crystal & symmetry & system & functional & remark & result \\
\hline
Ti$_2$HfTaC$_2$N$_2$ & Cm, monoclinic & 1 + 1 superlattice & PBEsol & - & density of states within about 0.4 eV of the Fermi level 0.343 states/eV per atom; highest zone-centre vibration of the computed cell 679.3 cm⁻¹ \\
WCo4Cu & F-43m & - & r²SCAN & doubtful: a missing or small moment may come from starting with too little spin, or none & density of states within about 0.4 eV of the Fermi level 1.168 states/eV per atom \\
MgNbFe2 & Fm-3m & - & HSE06 & - & density of states within about 0.4 eV of the Fermi level 0.449 states/eV per atom; spin polarisation near the Fermi level -14.24 %; largest spin moment on one atom 3.393 μB \\
TiAu$_2$ & I4/mmm, tetragonal & - & PBEsol & - & density of states within about 0.4 eV of the Fermi level 0.694 states/eV per atom; spin polarisation near the Fermi level 20.22 %; largest spin moment on one atom 0.206 μB \\
PdCu4Au2 & P-4m2 & - & r²SCAN & - & density of states within about 0.4 eV of the Fermi level 0.285 states/eV per atom \\
Ni3Bi & Pm-3m & - & r²SCAN & - & density of states within about 0.4 eV of the Fermi level 0.805 states/eV per atom \\
NiAs-type IrSn & - & - & revTPSS & - & density of states within about 0.4 eV of the Fermi level 0.418 states/eV per atom \\
Mn$_3$Co & P-6m2, hexagonal & - & MS1 & - & density of states within about 0.4 eV of the Fermi level 1.173 states/eV per atom \\
rock-salt VN & - & - & LAK & - & density of states within about 0.4 eV of the Fermi level 0.884 states/eV per atom \\
Ag$_2$Ga & Cmcm, orthorhombic & - & mBEEF & - & density of states within about 0.4 eV of the Fermi level 0.271 states/eV per atom \\
Nb$_2$Cr$_3$Co & R-3m, rhombohedral & - & SOGGA & - & density of states within about 0.4 eV of the Fermi level 1.354 states/eV per atom \\
Sc$_4$Ag$_2$MgCu & Amm2, orthorhombic & 1 + 1 superlattice & HSE06 & - & density of states within about 0.4 eV of the Fermi level 0.551 states/eV per atom \\
Mn & Im-3m, cubic & - & LDA & - & density of states within about 0.4 eV of the Fermi level 1.992 states/eV per atom \\
Nb$_2$Cd$_3$Ir$_3$ & R-3m, rhombohedral & 1 + 1 superlattice & PBEsol & - & density of states within about 0.4 eV of the Fermi level 0.758 states/eV per atom \\
CoRhPt4 & Cmme & 2 + 2 superlattice & PBEsol & - & density of states within about 0.4 eV of the Fermi level 1.252 states/eV per atom; spin polarisation near the Fermi level -16.13 %; largest spin moment on one atom 2.007 μB \\
TiNi$_2$Ge$_2$ & I4/mmm, tetragonal & - & r²SCAN+rVV10 & - & density of states within about 0.4 eV of the Fermi level 0.737 states/eV per atom \\
Hf$_2$CoIrNi$_2$Si$_6$ & R3m, rhombohedral & 1 + 1 superlattice & LDA & - & density of states within about 0.4 eV of the Fermi level 0.346 states/eV per atom \\
Ga$_3$AsSb$_2$ & F222, orthorhombic & - & WC & - & density of states within about 0.4 eV of the Fermi level 0.387 states/eV per atom \\
Zr$_2$SiGe$_3$ & Amm2, orthorhombic & - & PBEsol & - & density of states within about 0.4 eV of the Fermi level 0.786 states/eV per atom \\
BaSrSb$_4$ & Pm, monoclinic & 1 + 1 superlattice & PBEsol & - & density of states within about 0.4 eV of the Fermi level 0.309 states/eV per atom \\
AgInS$_2$ & R3m, rhombohedral & - & PBEsol & - & density of states within about 0.4 eV of the Fermi level 0.169 states/eV per atom \\
Pd3AuIn & C2/c & - & LDA & - & density of states within about 0.4 eV of the Fermi level 0.425 states/eV per atom \\
NaPoSeS & I-4m2, tetragonal & 1 + 1 superlattice & MS2 & doubtful & density of states within about 0.4 eV of the Fermi level 0.256 states/eV per atom \\
ZrNb$_2$N & P4/nmm, tetragonal & - & r²SCAN+SOC & - & density of states within about 0.4 eV of the Fermi level 0.734 states/eV per atom \\